a free-standing (0001) film of 6 cation layers cut from wurtzite (P63mc) GaN, 2×2 cell, with 1 × (N³⁻ added on the positive face and N³⁻ taken off on the negative face) per 35 Å² cell / r2SCAN+rVV10 (remark: not checked against measurements) / average bond length of 3-fold coordinated N at the positive polar surface 1.99 Å / mean QTAIM charge of N with 3 nearest-neighbour cations at the polarisation's positive face -1.36 e / average bond length of 4-fold coordinated N at the positive polar surface 1.97 Å / mean QTAIM charge of N with 4 nearest-neighbour cations at the polarisation's positive face -1.58 e